Y5InSe4 (110) surface (space group I4/m, tetragonal), thickness t = 12.9 Å / hybrid DFT (HSE06) (remark: doubtful: it includes the strain energy of another functional's geometry) / surface formation energy: 0.72 J m⁻²
CsYHgSe3 (110) surface (space group Cmcm, orthorhombic), thickness t = 8.1 Å / PET-OMat-S+D3(BJ) (machine-learned potential) / surface formation energy: 0.45 J m⁻²
Mg2C3 (100) surface (space group C2/m, monoclinic), thickness t = 4.7 Å / PET-MAD-S 1.6 (machine-learned potential) / surface formation energy: 1.40 J m⁻²
TlF3 (space group Pnma), (010) surface, 10.6 Å film / DFT (r2SCAN) / surface formation energy: 0.31 J m⁻²
Y2Cu2Ga (space group Cmmm), (100) surface, 8.1 Å film / DFT (PBEsol) / surface formation energy: 1.44 J m⁻²
Mg2InN (11-20) surface (space group R-3m, rhombohedral), thickness t = 6.4 Å / DFT (r2SCAN) / surface formation energy: 1.17 J m⁻²
Cs2KIrH6 (110) surface (space group Fm-3m, cubic), thickness t = 12.4 Å / hybrid DFT (HSE06) / surface formation energy: 0.30 J m⁻²
Cs2SnHg2Te4 (100) surface (space group C2/m, monoclinic), thickness t = 8.1 Å / DFT (PBEsol) / surface formation energy: 0.20 J m⁻²